Formula; Case; Functional; Shortest Pd-Pd distance within the cluster [Å]; Shortest distance to a surface Al atom [Å]; Net Hirshfeld spin moment on the cluster [μB]; Adhesion energy against the free cluster frozen in this shape (positive if bound) [eV]
Pd6/Al(111); most stable flat-lying geometry; r2SCAN+rVV10; 2.80; 2.41; 0.0; 19.69